{"formula": "Ir1 Nb4 Rh3", "sg": "Pmmm, orthorhombic", "xc": "r²SCAN", "CIELAB lightness L*": 83, "CIELAB a*": -2, "CIELAB b* (+ yellow, − blue)": -1, "chroma in the CIE L*a*b* colour space": 2}